Simulation summary

According to HSE06, the (010) surface of BiTl₅Te₄ (C2/m, no. 12) (9.0 Å thick) has a calculated smallest direct gap of 1.221 eV.
According to HISS+SOC, the (100) surface of GaIn₃Sc₂N₆ (C2/m, no. 12) (4.8 Å thick) (remark: doubtful: so small a gap may close between the k-points) has a calculated bandgap energy of 0.05 eV.
At the HSE06 level, Cu₁₆RuCo (C2/m, no. 12) (remark: doubtful) shows a cell volume per atom of 12.2 Å³ per atom.
According to PBEsol, the (110) surface of Cu₉Ag (Pmmm, no. 47) (8.3 Å thick) (remark: doubtful) has a DOS within ~0.2 eV of EF of 0.377 states/eV per atom.
According to PBEsol, In-site Sn (SnIn) (next to 3 Ag, 12 Cu and 1 In) in In₃Cu₈Ag (P3m1, no. 156) (1 in every 9 substituted) has a DOS within ~0.4 eV of EF of 0.300 states/eV per atom.
According to r2SCAN+rVV10, a neutral Ag vacancy defect (VAg) in Al₃AgNi (P3m1, no. 156) (calculated in a cell of 45 atoms) has a DOS within ~0.4 eV of EF of 0.209 states/eV per atom.
At the PBEsol level, Mg2PtSn (P63/mmc) shows a formation enthalpy of -0.58 eV per atom.
At the DD-r2SCANH level, Si-site Fe (FeSi) (site 1 of 2) in keatite (silica) (1 in every 12 substituted) shows a calculated HOMO-LUMO energy gap ΔEHL of 4.106 eV, a total spin moment per cell of 4 Bohr magnetons and a maximum site-projected spin moment of 3.704 Bohr magnetons.
At the MGGAC level, a (100) film of CuHfSc (t ≈ 8 Å, outermost Cu atoms replaced with Ni) shows a work function φ of 3.66 eV.
At the SOGGA level, Ti-site Na (NaTi) in D019 InTi₃ (dopant: Na, 8.33%) shows a DOS within ~0.4 eV of EF of 1.297 states/eV per atom.
According to r2SCAN+D3(BJ), a sheet of Mg₃H₄Si₂O₉ (P31m, no. 157) (1 layer thick) (remark: doubtful) has an electron affinity of 0.49 eV.
According to vdW-DF2, W₃S₇O₂ (Cmmm, no. 65) (remark: doubtful: it includes the strain energy of another functional's geometry) has a formation enthalpy of -0.51 eV per atom.
According to PBEsol, Pt₂IrRuLa₈ (P2/m, no. 10) has a DOS within ~0.4 eV of EF of 1.050 states/eV per atom.
According to HSE06, O-site Se (SeO) in calcium tungstate (CaWO₄) (C2/c, no. 15) (1 in every 16 substituted) has a calculated largest eigenvalue gap in the neighborhood of the Fermi level of 3.581 eV and a calculated HOMO-LUMO energy gap ΔEHL of 3.581 eV.
According to PBEsol+DMFT, the (111) surface of Al₂Rh₆B (Fm3̄m, no. 225) (4.5 Å thick) has a largest screened d-shell local moment in the paramagnetic phase of 0.185 Bohr magnetons, a maximum instantaneous local moment of a d shell of 1.232 Bohr magnetons and a ratio of the quasiparticle effective mass to the band mass of 1.264.
At the SCAN+rVV10 level, Ti5Ge2Si (Fmmm) shows a DOS within ~0.4 eV of EF of 1.012 states/eV per atom.